tetragonal HfGeZrTiO8 (I-4, #82); DFT-PBEsol; compression modulus 222 GPa
monoclinic AlGaO3 (C2/m); DFT-PBEsol; density 4.858 g/cm³; nearest-neighbor distance averaged over all atoms 1.847 Å; cell parameter a 12.02 Å; b-axis lattice constant 2.963 Å; lattice parameter c 5.728 Å; β (conventional cell) 104.2 degrees
HfZr2Sn3N8 (C2/m); PET-OMat-S (machine-learned potential); G_Hill 91.35 GPa; Hill-averaged Young's modulus 232.5 GPa; maximum phonon frequency at Γ (simulation cell) 707.4 cm-1; alloy formation enthalpy from the R-3m parent compounds Hf3Sn3N8 and Zr3Sn3N8 0.319 meV atom⁻¹; ν_VRH 0.273; speed of sound (longitudinal, polycrystalline) 6.378 km s⁻¹
corundum-type In2O3; PBE0@PBE; calculated band-gap energy 3.4 eV [expt.: band gap 3.0 eV (corundum type, approximate)]
AgAu2 (Immm), Ga substituting for Au, 25% Ga; DFT-PBEsol; DOS within ~0.4 eV of E_F 0.289 states/eV per atom
NbC (F-43m), (110) surface, 10.2 Å film; DFT-PBEsol; nearest-neighbor distance averaged over all atoms 2.037 Å; slab thickness between the outermost nuclei 8.537 Å; separation of the closest pair of atoms 2.006 Å
Fe2Co4Ni, (100) film, about 10 Å thick (on the ordered crystal's own axes); DFT-r2SCAN; calculated band-gap energy 0.0 eV
rhombohedral PbSnBr6 (R3, #146), 2D sheet, 2-layer slab; HSEsol; calculated E_g^dir 2.595 eV
rock-salt PbSe (Fm-3m), (001) surface, 18.3 Å film; DFT-PBEsol; ionization potential (IP) 4.4 eV
orthorhombic FeOCl (Pmmn, #59), 2D sheet, 1-layer slab; rev-vdW-DF2; magnetic moment per atom 1.3 μB/atom
monoclinic TiSiGe (P2/c, #13), (001) surface, t_film = 12.0 Å; DFT-PBE; E_vac − E_F 4.7 eV
trigonal MgGeN2 (P3m1, #156), (11-20) surface, t_film = 9.6 Å; vdW-DF-C09 (remark: doubtful: it includes the strain energy of another functional's geometry); surface energy per unit area 1.4 J/m²